Simulation summary

Formula & Symmetry & System & Method & Result \\
\hline
LaPd$_6$Ga$_4$(0001) slab & P$\bar{6}$m2, hexagonal & terminated by LaPd$_3$Ga over Pd$_3$Ga$_3$ and, on the other side, terminated by Pd$_3$Ga$_3$ over LaPd$_3$Ga & r²SCAN & averaged surface energy E$_{surf}$ 1.33 J/m^2; half the trace of the mean surface stress tensor (tensile positive) 1.8 N/m \\
SmCuSn(10$\bar{1}$2) slab & P6$_3$mc, hexagonal & terminated by half a plane of Cu over Sn and 2 Sm and, on the other side, terminated by half a plane of Cu over Sn & r²SCAN & averaged surface energy E$_{surf}$ 1.19 J/m^2; half the trace of the mean surface stress tensor (tensile positive) 0.7 N/m \\
Mn$_3$Au$_{11}$(001) slab & C2/m, monoclinic & terminated by half a plane of Au over Au, Mn, Au, Au, Au, Au, Mn, Au, Au, Au and Mn and, on the other side, terminated by half a plane of Au over Au, Au, Mn, Au, Au, Au and Mn & r²SCAN & averaged surface energy E$_{surf}$ 1.19 J/m^2; half the trace of the mean surface stress tensor (tensile positive) 1.0 N/m \\
cubic Laves phase ZrNi$_2$(111) slab & - & terminated by half a plane of Zr over Ni and, on the other side, terminated by half a plane of Zr over 3 Ni & r²SCAN & averaged surface energy E$_{surf}$ 2.11 J/m^2; half the trace of the mean surface stress tensor (tensile positive) 3.2 N/m \\
rhombohedral chromium(III) selenide(0001) slab & R$\bar{3}$, rhombohedral & terminated by Cr over 3 Se and, on the other side, terminated by 3 Se over Cr & r²SCAN & averaged surface energy E$_{surf}$ 0.72 J/m^2; half the trace of the mean surface stress tensor (tensile positive) 0.3 N/m \\
Al4SnO7 & Pmn21 & (100) surface, ending in SnO over AlO and, on the other side, ending in AlO over O & r²SCAN & averaged surface energy E$_{surf}$ 1.06 J/m^2; bulk CBM minus lowest unoccupied surface-state energy 0.57 eV; half the trace of the mean surface stress tensor (tensile positive) -0.4 N/m \\
MgNi2O4 & I41/a & (110) surface, ending in half a plane of Mg over O & r²SCAN & averaged surface energy E$_{surf}$ 1.24 J/m^2; bulk CBM minus lowest unoccupied surface-state energy 0.12 eV; half the trace of the mean surface stress tensor (tensile positive) 2.3 N/m \\
Sb$_4$Te$_3$(0001) slab & R$\bar{3}$m, rhombohedral & terminated by Te over Sb and, on the other side, terminated by Sb over Sb & r²SCAN+rVV10 & averaged surface energy E$_{surf}$ 0.20 J/m^2; half the trace of the mean surface stress tensor (tensile positive) 0.7 N/m \\
La$_8$Bi$_4$SbTe$_3$(01$\bar{1}$2) slab & R$\bar{3}$m, rhombohedral & terminated by La$_4$Bi$_2$SbTe over La$_4$Bi$_2$Te$_2$ and, on the other side, terminated by La$_4$Bi$_2$Te$_2$ over La$_4$Bi$_2$SbTe & r²SCAN+rVV10 & averaged surface energy E$_{surf}$ 0.63 J/m^2; half the trace of the mean surface stress tensor (tensile positive) 0.9 N/m \\
TmCuGe & P63/mmc & (0001) surface, ending in CuGe over Tm and, on the other side, ending in Tm over CuGe & r²SCAN & averaged surface energy E$_{surf}$ 1.80 J/m^2; half the trace of the mean surface stress tensor (tensile positive) 1.2 N/m \\
V$_5$SiB$_2$ T2 phase(101) slab & - & terminated by V over Si and, on the other side, terminated by B over V and V & r²SCAN & averaged surface energy E$_{surf}$ 3.57 J/m^2; half the trace of the mean surface stress tensor (tensile positive) 2.5 N/m \\
TiW$_3$(110) slab & P4/mmm, tetragonal & terminated by half a plane of W over TiW & r²SCAN & averaged surface energy E$_{surf}$ 3.51 J/m^2; half the trace of the mean surface stress tensor (tensile positive) 2.1 N/m \\
BaCa2Mg9 & R-3m & (0001) surface, ending in Ca over Mg and, on the other side, ending in 3 Mg over BaMg2 & r²SCAN & averaged surface energy E$_{surf}$ 0.78 J/m^2; half the trace of the mean surface stress tensor (tensile positive) 0.6 N/m \\
GaV4S8 & F-43m & (111) surface, ending in V over 3 S and, on the other side, ending in Ga over S & r²SCAN & averaged surface energy E$_{surf}$ 0.69 J/m^2; half the trace of the mean surface stress tensor (tensile positive) -0.6 N/m \\
Nb$_7$S$_8$(10$\bar{1}$0) slab & P3m1, trigonal & terminated by 2 S over Nb and, on the other side, terminated by 2 S over 2 Nb & r²SCAN & averaged surface energy E$_{surf}$ 1.10 J/m^2; half the trace of the mean surface stress tensor (tensile positive) 0.2 N/m \\
Sr$_3$Ta$_4$O$_{12}$(310) slab & Im$\bar{3}$, cubic & terminated by SrTa$_2$O$_2$ over 2 O and, on the other side, terminated by 2 O over 2 O and Sr$_2$Ta$_2$O$_2$ & r²SCAN & averaged surface energy E$_{surf}$ 1.28 J/m^2; half the trace of the mean surface stress tensor (tensile positive) 2.3 N/m \\
silicon ditelluride(001) slab & I$\bar{4}$2d, tetragonal & terminated by 2 Te over Si and, on the other side, terminated by Si over 2 Te & r²SCAN+rVV10 & averaged surface energy E$_{surf}$ 0.63 J/m^2; position of filled surface states above the valence band edge 0.17 eV; bulk CBM minus lowest unoccupied surface-state energy 0.53 eV; half the trace of the mean surface stress tensor (tensile positive) 0.7 N/m \\
Pd$_5$InP(100) slab & P4/mmm, tetragonal & terminated by Pd$_3$P over Pd$_2$In and, on the other side, terminated by Pd$_2$In over Pd$_3$P & r²SCAN & averaged surface energy E$_{surf}$ 1.48 J/m^2; half the trace of the mean surface stress tensor (tensile positive) 1.7 N/m \\
Mg$_2$In$_3$Sn$_3$(001) slab & Pmmm, orthorhombic & terminated by InSn over MgIn and, on the other side, terminated by MgIn over 2 Sn & r²SCAN & averaged surface energy E$_{surf}$ 0.53 J/m^2; half the trace of the mean surface stress tensor (tensile positive) 1.4 N/m \\
CdInPSe & R3m & (01-18) surface, ending in CdInPSe over CdInPSe & r²SCAN+rVV10 & averaged surface energy E$_{surf}$ 0.65 J/m^2; half the trace of the mean surface stress tensor (tensile positive) 0.3 N/m \\
Sc$_5$RuAl$_4$(100) slab & P4/mmm, tetragonal & terminated by RuAl$_4$ over 5 Sc and, on the other side, terminated by 5 Sc over RuAl$_4$ & r²SCAN & averaged surface energy E$_{surf}$ 1.82 J/m^2; half the trace of the mean surface stress tensor (tensile positive) 1.5 N/m \\
NiCoCr$_4$S$_8$(110) slab & F$\bar{4}$3m, cubic & terminated by 2 S over 2 Cr and, on the other side, terminated by NiCoCr$_2$S$_4$ over 2 S & r²SCAN & averaged surface energy E$_{surf}$ 1.03 J/m^2; half the trace of the mean surface stress tensor (tensile positive) 0.3 N/m \\
Mn$_3$GeC(110) slab & I4/mcm, tetragonal & terminated by Mn over Mn$_2$C$_2$ and, on the other side, terminated by Mn$_2$Ge$_2$ over Mn & r²SCAN & averaged surface energy E$_{surf}$ 1.49 J/m^2; half the trace of the mean surface stress tensor (tensile positive) 1.4 N/m \\
Cu2ZnSiSeS3 & Cm & (001) surface, ending in half a plane of Cu over 2 S and, on the other side, ending in half a plane of Cu over Se & r²SCAN & averaged surface energy E$_{surf}$ 0.47 J/m^2; half the trace of the mean surface stress tensor (tensile positive) -0.2 N/m \\